bare, unpassivated (10-10) GaN, As atom (bonded to 3 H, and to Ga of the surface) of intact adsorbed AsH3, surface coverage 1.01 nm⁻²
functional: HSE06 ΔSCF on r²SCAN+rVV10 geometries
remark: its lab check passed, but had no case like this; its calibration, in a metal, may not carry over
EB(As 3d5/2) (adsorbate-free surface E_vac = 0, calibrated to one experimental line): 48.60 eV

amorphous Ga-Zn-O with Ga:Zn = 1:1, O atom (neighbours Ga at 1.83 Å (which has 4 O), Zn at 1.90 Å (3 O), Zn at 1.96 Å (4 O)), defect-free, melt-quenched sample 5, broadened by 1 eV, energy scale aligned to the experimental peak of ZnO
functional: LAK with a full core hole on r²SCAN geometries
remark: not checked against measurements; a learned potential made the glass
X-ray absorption cross-section σ at O K-edge peak 1 of 3: 0.97 Mb
cross section at the 2nd of 3 maxima in the O K-edge NEXAFS: 0.90 Mb
O K-edge absorption cross section at the 3rd of 3 peaks: 0.37 Mb

amorphous Ga2O3, O atom (neighbours Ga at 1.86 Å (which has 4 O), Ga at 1.90 Å (5 O), Ga at 2.02 Å (6 O)), defect-free, melt-quenched sample 8, broadened by 1 eV, energy scale aligned to the experimental peak of ZnO
functional: LAK with a full core hole on r²SCAN geometries
remark: such values missed their lab check; a learned potential made the glass
oxygen K-edge XAS onset (0.25 Mb cross-section threshold): 532.81 eV
O K-edge XAS centroid (528–548 eV): 538.60 eV
location of the 1st of 3 maxima in the O K-edge absorption cross-section: 535.2 eV
O K-edge absorption peak energy (2nd of 3 peaks): 538.0 eV
O K-edge photoabsorption peak location (no. 3 of 3): 545.3 eV

gas-phase conversion of RuO(OH)2F2 to RuO(OH)3F via protonolysis by H2O with release of HF
functional: ωB97M-V//ωB97X-D3(BJ)
Eckart κ(T) for the highest transition state at T = 100 °C: 1.3
Eckart κ(T) for the highest transition state at T = 200 °C: 1.2
Eckart κ(T) for the highest transition state at T = 300 °C: 1.1
Eckart κ(T) for the highest transition state at T = 400 °C: 1.1

zinc-blende GaAs, Au substitutional on Ga, charge +1, spin 3/2, about C3v symmetry, nucleus: As with 3 Ga at 2.46 to 2.47 Å and 1 Au at 2.53 Å, 2.53 Å from the atom with the most spin
functional: DD-PBE0 on HSE06 geometries
remark: the ground state is unsure
Voronoi spin population of the atom: 0.317 electrons

H3O⁺-promoted hydrolysis in water of the Hf-O bond in Hf(OSiH3)2(OH)-OSiH3, a cluster model of hafnium silicate, microsolvated by 3 additional H2O, c(etchant) = 1 mol/L, bond hydrolysis
functional: ωB97M-V/C-PCM//B3LYP-D4
remark: this method missed its lab check; the metal has fewer neighbors than in many solids, so may react far more easily than its film; the metal may hold too few waters; ωB97M-V's barriers on metals are below measured ones; forms with a further bridge, which can be much lower, were left out
ΔG‡ at 25 °C (maximum rise in G from the reactants or any prior minimum): 49.1 kJ/mol
log10 of the Eyring rate constant per bond (s⁻¹) at 25 °C and 1 M etchant: 4.2

splitting of surface-bound CH3CH2I into surface-bound CH2CH2I and one hydrogen adatom on ruthenium (0001) precovered with methylcyclopentadienyl at an areal density of 1.9 nm⁻², slab area 1.59 × 10⁻¹⁴ cm² per cell
functional: optB88-vdW//rev-vdW-DF2
remark: the same calculation in rev-vdW-DF2 missed its lab check on clean surfaces' barriers; the saddle is mainly another motion than the bond's breaking; the clean surface's cell may differ in width; the clean surface's value is doubtful; further bonds break past the saddle; the top lies below the separated reactants or products
transition-state energy relative to that on the clean surface, both referenced to the gas phase: 0.12 eV

bare p(2×2) buckled-dimer (100) surface of germanium modified by adding 3.1 HF per square nanometer, recoil ejection of GeF from the surface, 6.811 eV center-of-mass recoil of GeF along the outward normal, with its Ge atom 1.66 Å below the highest atom and 3 Ge-Ge bonds to the substrate, cell area 1.28 nm², T = 0 K, one trajectory
functional: r²SCAN molecular dynamics
backward pull on the GeF unit 14.8 fs into the trajectory: 2.81 eV/Å
backward pull on the GeF unit 29.8 fs into the trajectory: 3.38 eV/Å
backward pull on the GeF unit 46.3 fs into the trajectory: 1.67 eV/Å
backward pull on the GeF unit 67.3 fs into the trajectory: 1.02 eV/Å
backward pull on the GeF unit 89.8 fs into the trajectory: 1.01 eV/Å
backward pull on the GeF unit 115.3 fs into the trajectory: 0.92 eV/Å

pristine Mo(110), band of the symmetric C-H stretch of CH3 bonded to Si (one mode per cell) at the reacting site before the step Cl* + SiMe3* → SiMe3Cl (earlier: SiMe3Cl dissociates at its bond to Cl), computational cell 1.1 nm² in area
functional: r²SCAN+rVV10
bond length averaged over the stretching bonds: 1.095 Å
longitudinal interatomic force constant (Cartesian IFC) of the bond: 29.8 eV/Å²

the first intermediate in the aqueous cleavage of the Si-O bond of SiF3-OSi(OH)3 (a cluster model of SiO2) by HF2⁻, 4 further explicit waters, etchant at 1 mol/L, associative path; at this point: adduct
functional: ωB97M-V/SMD//B3LYP-D4
WBI of the Si–O bond to the leaving group: 0.69
IAO-derived charge of the silicon center: 2.05 e
IAO atomic charge on the departing O atom: -1.03 e

Al–acac bond cleavage (Al(acac)* → Al* + acac*) on the Pt(111) facet, acac: acetylacetonate
functional: harmonic transition-state theory on rev-vdW-DF2
remark: this method missed its lab check on barriers
base-10 logarithm of the forward reaction rate constant in s⁻¹ at 200 °C: -12.5
base-10 logarithm of the forward reaction rate constant in s⁻¹ at 300 °C: -8.1
base-10 logarithm of the forward reaction rate constant in s⁻¹ at 400 °C: -5.0
log10 kb (s⁻¹ per site, unit coverages) at 300 °C: 11.4

hydroxylated wurtzite ZnO(0001) (5.6 bridging OH/nm²), surface Zn atom (bonded to 4 O; 1.3 Å below the adsorbate-free surface's top heavy atom) beside the adsorbed product of the step O-H* + Sn(OMe)4 → O-Sn(OMe)3* + MeOH, surface coverage 0.92 nm⁻²
functional: HSE06 ΔSCF on r²SCAN+rVV10 geometries
remark: its lab check passed, but had no case like this; the slab has an unscreened polarization field; the slab's own field lowers the top's lines by roughly 0.2 eV against the substrate's; the product may have lower forms
Zn 2p3/2 relative binding energy (substrate line set to zero): 0.78 eV